Simulation summary

## intermetallic Mg8Ag6AlGa (space group I4/mmm, No. 139)
DFT-PBEsol results
volume: 18.0 Å³/atom

## Ti4WMn5 (space group P4/mmm)
DFT (LDA) results
net magnetic moment: 0.00 μB/atom

## intermetallic PdAu6Sn (space group I4/mmm, No. 139)
DFT-PBEsol results
remark: without LO-TO splitting
highest zone-center phonon frequency: 151 cm-1

## Mn6Bi2P (manganese bismuth phosphide) (space group P-62m, No. 189), spins ferromagnetic
DFT (r2SCAN) results
remark: doubtful: it relaxed to a cell whose proportions differ from the given one's by over 8%
net magnetic moment: 2.34 μB/atom

## NiSiP2 (space group P-4m2, No. 115), +1% biaxial strain in the (001) plane
GAM results
volume: 17.0 Å³/atom

## Mg2CdZnO4 (magnesium cadmium zinc oxide) (space group Pm, No. 6), +1.6% uniaxial strain along [100]
HSE06@PBE results
calculated smallest direct gap: 2.929 eV

## XeC2O4F2 (space group C2/m)
rVV10 results
shortest distance from F to its first shell of neighbours: 2.057 Å
longest distance from F to its first shell of neighbours: 2.057 Å

## Mg2Ta2O7 (magnesium tantalum oxide) (space group C2/m, No. 12)
hybrid DFT (HSE06) results
calculated smallest direct gap: 5.597 eV
median energy of the optical transitions: 10.44 eV